Calculated properties

## BaAuZnIn in R3m, rhombohedral, neutral interstitial N atom (Nᵢ), periodic cell with 32 atoms
HSE06 results
N(E) within ~0.4 eV of EF: 0.453 states/eV per atom

## ZrCoGe in P4/nmm, tetragonal
PBEsol+DMFT results
long-time d-shell moment in the paramagnet (maximum over sites): 0.252 μB
instantaneous d-shell moment (maximum over sites): 1.431 μB
mass enhancement factor: 1.284

## Cd₅S₃Se₂ in C2, monoclinic
r²SCAN results
unit-cell parameter a: 13.36 Å
lattice constant b: 5.979 Å
c: 9.450 Å

## MnFe₁₄Ge in Cmmm, orthorhombic, neutral Fe vacancy (V_Fe) (site 6 of 6), periodic cell with 32 atoms
PBEsol results
N(E) within ~0.4 eV of EF: 1.053 states/eV per atom
degree of spin polarisation around EF: 21.31 %
total magnetization of the cell: 58.85 μB
maximum local spin moment: 2.366 μB

## Mg6SeSTe4 in Cm
LAK results
remark: doubtful: it includes the strain energy of another functional's geometry
E_mix (ref. Mg₃STe₂ and Mg₃SeTe₂, both Imm2): 0.528 meV atom⁻¹

## CaNi₄Sn₂ in I4/mcm, tetragonal, (101) surface, d_slab = 13.6 Å
HSEsol results
remark: doubtful: it includes the strain energy of another functional's geometry
specific surface energy: 1.51 J/m2

## lanthanum yttriate (LaYO₃) in P6̄m2, hexagonal
HSE06 results
calculated maximum bandgap in the neighbourhood of the Fermi energy: 3.154 eV
calculated electronic gap between occupied and empty levels: 3.154 eV

## GeBi₄Te₇ in P3̄m1, trigonal, Er substituting for Bi (Er_Bi) (site 2 of 2), 1/12 substitution
r²SCAN+rVV10 results
total magnetization of the cell: 3 μB
maximum local spin moment: 2.845 μB

## AuCuSn3 in P-1, (100) surface, 7.7 Å film
PBEsol results
electron work function: 4.16 eV

## Ba₄PdCuZn₂ in P6̄m2, hexagonal
PET-OMat-S (machine-learned potential) results
average volume per atom: 38.8 Å3/atom

## β-magnesium molybdate, Si substituting for O (Si_O) (site 2 of 5), 1/32 substitution
HSEsol results
remark: doubtful: differences from other cells or methods may come from unequal k-meshes, smearings or other settings
maximum local spin moment: 0.430 μB

## TaNb₄Fe in C2/m, monoclinic
HSE12s results
remark: doubtful
E_mix (ref. Ta₅Fe and Nb₅Fe, both C2/m): 10.20 meV atom⁻¹

## RaCa₂Sb₂ in P3̄m1, trigonal, (101̄1) surface, d_slab = 11.9 Å
PBEsol results
CBM depth below vacuum: 2.24 eV

## TiMo₂Si₆ in C222, orthorhombic
LDA results
remark: doubtful: it includes the strain energy of another functional's geometry
formation energy from the elements: -0.59 eV per atom

## Au₂AgZn in P4/mmm, tetragonal, (110) surface, d_slab = 8.5 Å
PBEsol results
N(E) within ~0.2 eV of EF: 0.300 states/eV per atom

## Sr₅PtAg₂ in P1̄, triclinic, Pd substituting for Pt (Pd_Pt), 1/4 substitution
r²SCAN+rVV10 results
N(E) within ~0.4 eV of EF: 0.575 states/eV per atom

## In₂Al₂NP₃ in Pmm2, orthorhombic, Ge substituting for P (Ge_P) (site 1 of 2), 1/12 substitution
r²SCAN results
unit-cell parameter a: 3.916 Å
lattice constant b: 7.584 Å
c: 5.424 Å
average distance from the dopant site to its 4 nearest neighbors: 2.506 Å
ΔV_atom/V_atom: 0.880 %

## Ce₂N₂Se in P3̄m1, trigonal, (112̄0) surface, d_slab = 5.8 Å
HSE06 results
calculated band-gap energy: 2.07 eV

## WRh2Al in P4/mmm
r²SCAN+D3(BJ)-ATM results
average volume per atom: 13.8 Å3/atom

## La₂PbI₂ in P3̄m1, trigonal, neutral Pb vacancy (V_Pb), 35-site supercell, all Δμ = 0 relative to the elemental phases
HSE06+D3(BJ) results
remark: doubtful: it includes the strain energy of another functional's geometry
formation enthalpy: 3.19 eV

## V₅W₂Cr in I4/mmm, tetragonal, (100) surface, d_slab = 10.6 Å
PBEsol results
specific surface energy: 3.01 J/m2

## La₈Ag₂Al in C2/m, monoclinic, (110) surface, d_slab = 9.8 Å
optB86b-vdW results
N(E) within ~0.2 eV of EF: 1.409 states/eV per atom

## Ta2O5 in Cmmm, Ge substituting for O (site 1 of 3), 1 in 20
PBEsol results
calculated maximum bandgap in the neighbourhood of the Fermi energy: 1.681 eV
calculated electronic gap between occupied and empty levels: 0.000 eV
experimental value: undoped Ta2O5 (phase not stated): band gap 4.0 eV (approximate)

## Ta₂Pt₉Ag in P4/mmm, tetragonal, neutral Pt vacancy (V_Pt) (site 4 of 4), 24-site supercell, all Δμ = 0 relative to the elemental phases
PBEsol results
formation enthalpy: 1.83 eV

## Pt₂B in P6₃/mmc, hexagonal, Pd substituting for Pt (Pd_Pt), 1/16 substitution
r²SCAN+SOC results
N(E) within ~0.4 eV of EF: 0.472 states/eV per atom

## europium(II) thiosilicate (Eu₂SiS₄) in P2₁/m, monoclinic
PBEsol+SOC results
remark: doubtful
maximum local spin moment: 6.604 μB
maximum on-site orbital magnetic moment (absolute value): 0.201 μB

## Ge₂Bi₂STe₄ in R3m, rhombohedral, neutral Ge vacancy (V_Ge) (next to 3 Te), periodic cell with 36 atoms
HSE06 results
remark: doubtful
total magnetization of the cell: 0.499 μB
maximum local spin moment: 0.036 μB

## zircon-type scandium orthovanadate, (110) surface, d_slab = 12.0 Å
HSE06 results
E_vac − E_VBM: 8.81 eV

## MnNiF₆ in R3̄, rhombohedral, Mg substituting for Mn (Mg_Mn), 1/4 substitution
PBEsol results
total magnetization of the cell: 15 μB
maximum local spin moment: 2.610 μB

## PdSeI₂ in P1̄, triclinic, (110) surface, d_slab = 10.7 Å
r²SCAN results
E_vac − E_VBM: 5.91 eV

## SrLa2Sn2 in P4/mbm
r²SCAN results
average volume per atom: 34.6 Å3/atom

## VO in P4/nmm, neutral H interstitial, 32-atom cell, O-rich
AM05 results
remark: doubtful: it includes the strain energy of another functional's geometry
formation enthalpy: 1.34 eV